Computed values

| Compound | Space group | Functional | Remark | Effective mass of electrons [m₀] |
|---|---|---|---|---|
| trigonal Hg3 Mg5 S8 | P3m1 | EV93 | - | 0.25 |
| trigonal In2 N6 Sc3 Y1 | P3m1 | r²SCAN+D3(BJ)-ATM+SOC | - | 0.40 |
| orthorhombic Br3 In1 Rb1 | Imm2 | PBEsol | - | 1.09 |
| SrCa2Te2Se | C2/m | mBEEF | doubtful | 0.40 |
| monoclinic Cs2 Li1 Na3 P2 | Pm | SG4 | - | 0.15 |
| Ba2SrSc4O9 | R-3m | r2SCAN | doubtful | 1.87 |
| tetragonal Cs1 K1 Na2 Se2 | P4mm | mBJ | - | 0.37 |
| rhombohedral Mg5 Se4 Te1 | R3m | PBEsol | - | 0.18 |
| tetragonal Al1 Ga4 P5 | I-4 | mBJ | doubtful | 0.37 |
| monoclinic Ga1 In1 S6 Sc2 | Pm | optB88-vdW | doubtful | 0.91 |
| Ba3GeO5 | P-43m | PBEsol | - | 0.40 |
| monoclinic Cd4 S1 Se2 Te1 | Pc | r2SCAN | - | 0.11 |
| rhombohedral Al3 As3 In2 P2 | R3m | LDA | - | 0.09 |
| rhombohedral Ca1 Cd2 Se5 Zn2 | R3m | optB88-vdW | - | 0.09 |
| trigonal Al1 Ca1 H1 Sn1 | P3m1 | mTASK | - | 0.27 |
| monoclinic Ag1 Ga1 Hg2 S1 Se3 | Cm | HSE06 | - | 0.07 |
| AgCdI3 | C2/m | PBEsol | - | 0.20 |
| rhombohedral F6 Fe1 Li1 | R-3 | LAK | doubtful | 5.23 |
| tetragonal O1 Po1 Sr2 | P4/nmm | mBEEF | - | 0.36 |
| tetragonal Be4 Cs1 P3 | P4/mmm | PBEsol | - | 0.35 |
| trigonal Cd5 S2 Te4 Zn1 | P3m1 | r2SCAN | - | 0.12 |
| tetragonal As1 Na1 O4 Zn1 | I-4 | PBEsol | - | 0.44 |
| Na2H2S | C2/c | mTASK | - | 0.53 |
| rhombohedral K1 P1 Sn1 | R3m | HSE06 | doubtful | 0.32 |